DFT results

- CoCuAl$_{2}$ in Cmmm, (010) facet, 5.6-Å-thick slab: EAM (force field) specific surface energy 1.3 J m⁻²
- In$_{3}$Ga$_{3}$S$_{2}$Se$_{4}$ in Cm: r2SCAN+D3(BJ) formation energy per atom -0.7 eV/atom
- LiCaMg$_{3}$B$_{3}$N$_{6}$ in R-3m: DFT-PBEsol max. Γ phonon freq. (computed cell) 1815 1/cm
- 4H-zinc(II) sulfide, (11-20) facet, 3.8-Å-thick slab: DFT-PBEsol average nearest-neighbor distance 2.234 angstrom, vertical distance between the film's topmost and bottommost nuclei 2.224 angstrom, shortest interatomic distance 2.234 angstrom
- Mg$_{2}$Sn$_{2}$As$_{3}$ in R3m: PET-OMAD-S (machine-learned potential) (remark: without LO-TO splitting) highest Γ-point phonon frequency 207 1/cm
- AgCuAl in P3m1: DFT-PBEsol near-Fermi-level density of states (DOS, window half-width ≈ 0.4 eV) 0.314 states/eV per atom
- YSc4N5 in Immm, (010) surface, 4.6 Å film: DFT-PBE specific surface energy 1.0 J m⁻²
- SnPtSe$_{4}$ in P2/c, two-dimensional structure, number of layers: 2: DFT (LDA) electron affinity χ 5.1 eV
- Ru2NiCu in R-3m, (11-20) surface, 3.9 Å film: DFT-PBEsol work function φ 4.5 eV
- HfTiGe$_{2}$ in Amm2, (010) facet, 5.6-Å-thick slab: DFT (LDA) near-Fermi-level density of states (DOS, window half-width ≈ 0.2 eV) 0.867 states/eV per atom
- In$_{2}$Ga$_{2}$AlAs$_{5}$ in R3m, (11-20) facet, 6.2-Å-thick slab: DFT-PBEsol ionization potential 5.1 eV
- GaAl$_{2}$P$_{3}$ in Cc, (010) facet, 11.7-Å-thick slab: HSE06@PBE electron affinity χ 4.1 eV
- BNbO4 in I41/amd, neutral B vacancy, 36-atom cell: DFT-PBEsol (remark: doubtful: the moment doesn't fit the electron count, so bands are partly filled on this k-mesh) total spin moment per cell 2.778 Bohr magnetons, maximum spin magnetic moment on a single atom 0.461 Bohr magnetons
- W$_{2}$CoPtP$_{2}$ in Pmn2$_{1}$, (100) facet, 7.9-Å-thick slab: DFT-PBE specific surface energy 1.8 J m⁻²
- Zr2W4NbHfSi8 in Pm: DFT-r2SCAN near-Fermi-level density of states (DOS, window half-width ≈ 0.4 eV) 0.457 states/eV per atom, mixing enthalpy with respect to Pm HfW$_{2}$ZrSi$_{4}$ and Pm NbW$_{2}$ZrSi$_{4}$ 0.946 meV atom⁻¹
- GaAlGeO5 in Pc: DFT-PBE lattice parameter a 5.825 angstrom, unit-cell parameter b 8.140 angstrom, c 10.11 angstrom, volumetric mass density 4.224 g/cm³, average nearest-neighbor distance 1.810 angstrom, conventional unit cell angle β 125.2 degrees